| crystal | symmetry | case | measured | method | result |
|---|---|---|---|---|---|
| tetragonal K₂AlH₄F | P4/mmm, #123 | - | - | r2SCAN | V/N 16 Å3/atom |
| orthorhombic PbLu₂S₄ | Pnma, #62 | - | - | r2SCAN | calculated E_gap 2.4 eV |
| triclinic KTi₁₂Se₁₆ | P1̄, #2 | - | - | r2SCAN | V/N 21 Å3/atom |
| rhombohedral magnesium hafnate (MgHfO₃) | R3c, #161 | - | - | r2SCAN | ΔH_f -3.4 eV atom⁻¹ |
| tetragonal Ce₂PbH₂ | I4/mmm, #139 | - | - | r2SCAN | ΔH_f -0.7 eV atom⁻¹ |
| cubic Fe₆Ga₂B(110) slab | Fm3̄m, #225 | - | - | r2SCAN | surface energy 2.0 J m⁻² |
| Dy2CuGe4O12 | P-1 | - | - | r2SCAN | rigidity modulus 44 GPa; elastic modulus 116 GPa |
| orthorhombic BaCd₂O₃ | Pmmn, #59 | - | - | HSE06 | calculated E_gap 1.8 eV |
| B-tantala | - | - | - | derived from the RPA on formation and cohesion (on r2SCAN's orbitals) | RPA-calculated energy of formation per atom of oxygen -4.20 eV |
| cubic CdCr₂Te₄ | Fd3̄m, #227 | - | - | HSE06 | calculated E_gap 0.4 eV |
| TmMn4Si2 | P42/mnm | (310) surface | - | r2SCAN | E_vac − E_F 4.3 eV |
| AgAlSnS4 | I-4 | - | - | r2SCAN | magnetization M 0.0 Bohr magnetons per atom |
| ZnSb2O6 | P42/mnm | - | - | r2SCAN | ΔH_f -1.6 eV atom⁻¹ |
| Cu6MoO8 | R-3 | - | - | r2SCAN+U+rVV10 | ρ 6.29 g/cc; signed distance to the hull of all other phases (positive above) 88 meV/atom |
| orthorhombic Zr₅Bi(010) slab | Cmmm, #65 | - | - | r2SCAN | surface energy 1.1 J m⁻² |
| tetragonal Nb₅Ge₃ | I4/mcm, #140 | - | - | r2SCAN | V/N 17 Å3/atom |
| Zn3In2O6 | P1 | (001) surface | - | r2SCAN | surface energy 0.4 J m⁻² |
| PbY2F8 | C2/m | - | - | r2SCAN | bulk modulus K 94 GPa |
| tetragonal calcium titanium oxide perovskite | - | - | CaTiO3 (Pnma): formation enthalpy = -1660.6 kJ/mol (298 K) | r2SCAN | ΔH_f -3.4 eV atom⁻¹ |
| HP3-silicon disulfide | - | - | - | HSE06 | calculated smallest direct band-gap energy E_g,dir 4.15 eV |
| triclinic Sr₈Y₄CuW₃O₂₄ | P1̄, #2 | - | - | HSE06 | ΔH_f -2.9 eV atom⁻¹ |
| orthorhombic RbCuO₂ | Cmcm, #63 | - | - | r2SCAN | ρ 3.86 g/cc; signed distance to the hull of all other phases (positive above) -75 meV/atom; atomization energy per atom 3.70 eV atom⁻¹ |
| monoclinic Ba₂Ru₃O₁₀ | C2/m, #12 | - | - | r2SCAN | maximum local magnetic moment 1.12 Bohr magnetons; saturation magnetisation μ_0M_s 0.01 T; modulus of the electron spin polarization P(E_F) 4 % |
| Sr2CuNiN2 | P21/c | - | - | r2SCAN | ρ 5.13 g/cc; signed distance to the hull of all other phases (positive above) 30 meV/atom; atomization energy per atom 4.19 eV atom⁻¹; electronic density of states at the Fermi level N(E_F) 0.30 per eV per atom |
| monoclinic InSbS₃ | P2₁/m, #11 | - | - | r2SCAN+rVV10 | magnetization M 0.0 Bohr magnetons per atom |
| HfSe | P-6m2 | - | - | r2SCAN+rVV10 | magnetization M 0.0 Bohr magnetons per atom |
| C15H8O2NF3 | Cc | - | - | HSE06+D3 | ΔH_f -0.4 eV atom⁻¹ |
| cubic CaIn | Pm3̄m, #221 | - | - | r2SCAN | ΔH_f -0.6 eV atom⁻¹ |
| orthorhombic Y₂Rh₂Au | Cmmm, #65 | compare: elements | - | LDA | LDA equilibrium volume 19.68 Å3/atom; LDA formation energy -0.741 eV atom⁻¹ |
| rhombohedral Y₂CoRu₃(011̄5) slab | R3̄m, #166 | - | - | r2SCAN | E_vac − E_F 3.6 eV |
| monoclinic Cs₂Hg₃I₈ | Cm, #8 | - | density = 5.14 g/cm³ (single crystal) | r2SCAN | ρ 4.98 g/cc; signed distance to the hull of all other phases (positive above) -6 meV/atom; atomization energy per atom 1.81 eV atom⁻¹ |
| hexagonal V₂OsC | P6₃/mmc, #194 | - | - | r2SCAN+DMFT at 600 K with a fixed double counting, paramagnetic | paramagnetic DMFT band gap 0.0 eV; DMFT mass renormalization 1.12; Sommerfeld coefficient γ per formula unit from DMFT 5.9 mJ/(mol K²); max. local √⟨m_z²⟩ (DMFT) 1.72 Bohr magnetons; max. long-lived local moment m_z (DMFT, PM phase) 0.07 Bohr magnetons |